Calculated properties

When a polar o-phase (Pca21) HfO2 (010) film with 6 layers of metal ions and vacuum on both sides (polar axis c, 2×1 cell, bare, doped with 2 La for Hf and 1 O vacancy per 53 Å² cell, dopants in the outermost cation layer at the face with the higher vacuum level before doping) is calculated with one-shot HSE06 on r2SCAN+rVV10 orbitals and geometries (remark: the same calculation in r2SCAN+rVV10 missed its lab check; includes a lasting rearrangement of the host; includes the doped film's leaving its phase with the dopants in the middle), the segregation energy from the film's middle (negative if favorable) is -0.262 eV per La.